Computed values

We ran LDA on the (100) surface of CsVS2 (No. 15) (10.2 Å thin film) (remark: doubtful: it includes the strain energy of another functional's geometry) and found that its specific surface energy is 0.3 J m⁻².
When Cd at the Nb position (Cd_Nb) in cubic Laves phase NbCo2 (1/8 substitution) is calculated with HSE06, the N(E) within ~0.4 eV of E_F is 0.460 states/eV per atom, the spin polarization around the Fermi energy is -0.14 %, the net magnetic moment of the simulation cell (spin only) is 35.92 μ_B and the max. atomic spin moment m_s is 2.207 μ_B.
We ran LDA on the (101) surface of BaAl2Ge2 (I4/mmm) (4.0 Å film) and found that its N(E) within ~0.2 eV of E_F is 0.220 states/eV per atom.
When Ag2CdGeS2Se2 (No. 42) is calculated with HSE06, the mean atomic volume is 25 Å^3/atom.
We ran GW (G0W0 from r2SCAN) on InNbO3 (No. 148) and found that its calculated lowest direct band-gap energy E_dir is 2.304 eV.
When N at the As position (N_As) (6-fold site) in WAs2 (No. 12) (1/24 substitution) is calculated with HSE06, the ΔE_sub is 2.0 eV.
We ran PET-OMat-S+D3(BJ) (machine-learned potential) on an atomically thin sheet of ZrGeSSe3 (No. 36) (1-layer) and found that its formation energy per atom is -0.8 eV per atom.
We ran r2SCAN on a neutral interstitial Li atom (Li_i) in ScCr2AlO6 (No. 146) (simulation box of 40 atoms) and found that its maximum host-atom displacement Δr_max is 0.215 Å.